LaY5Sn3N2 (space group Imm2) | r²SCAN | mean distance from Y to its nearest neighbour: 2.346 Å